Computed values

InTa4 (I4/m) by r²SCAN → N(E) within ~0.2 eV of EF 0.573 states/eV per atom
Hf2Ti4In2C (I4/mmm), (101) surface, 19.6 Å film by r2SCAN+SOC → N(E) within ~0.2 eV of EF 0.912 states/eV per atom
GaIn3As2Sb2 (C2/m), (100) surface plane, thickness t = 20.1 Å by GGA-PBEsol → N(E) within ~0.2 eV of EF 0.527 states/eV per atom
LaPtAuGa2 (P4/nmm) by r²SCAN (remark: doubtful) → N(E) within ~0.2 eV of EF 0.504 states/eV per atom